Calculated properties

Task: estimate the HSE06 + spin-orbit coupling result for conduction electrons in Ag2InAlTe4 (space group I-4).
Answer: Seebeck coefficient at 900 K and a carrier concentration of 1e+18 cm⁻³ -402 μV/K, Seebeck coefficient at 900 K and a carrier concentration of 1e+19 cm⁻³ -222 μV/K and Seebeck coefficient at 900 K and a carrier concentration of 1e+20 cm⁻³ -124 μV/K